{"compound": "aqueous cleavage of the Si-H bond of SiH(NH2)2-H (a cluster model of hydrogen-rich nitride or polysilazane) by F⁻", "system": "with 3 extra explicit water molecules and 1 M etchant, via an associative route", "method": "PBE0-D3(BJ)/SMD//B3LYP-D4", "remark": "this method missed its lab check", "INT3 free energy at 25 °C referenced to infinitely separated reactants (after bond scission, with a new group on the reaction center) [kJ mol⁻¹]": 28.7, "free energy of the fourth transition state (Si–N bond breaking with hydrogen transfer) with respect to the isolated reactants at 25 °C [kJ mol⁻¹]": 34.1, "Gibbs free energy of the product complex relative to the separated reactants at 25 °C [kJ mol⁻¹]": -40.4}
{"compound": "Si–O bond cleavage in SiF3-OSiH3 (a cluster model of SiO2) by aqueous NH2OH attacking through its O atom", "system": "with 3 extra explicit water molecules and 1 M etchant, via an associative route", "method": "LC-ωPBE-D3(BJ)/SMD//B3LYP-D4", "remark": "this method missed its lab check", "Gibbs energy of the third reaction intermediate (adduct) minus the summed Gibbs energies of the individual reactants at 25 °C [kJ mol⁻¹]": -16.7, "ΔG(separated reactants → adduct Int4) at 25 °C [kJ mol⁻¹]": 13.0, "G_rel of the 5th intermediate (adduct, T = 25 °C, referenced to separated reactants) [kJ mol⁻¹]": 5.4, "ΔG(TS6, Si–O cleavage) vs. separated reactants at 25 °C [kJ mol⁻¹]": 16.8, "Gibbs free energy of the product complex relative to the separated reactants at 25 °C [kJ mol⁻¹]": -11.2}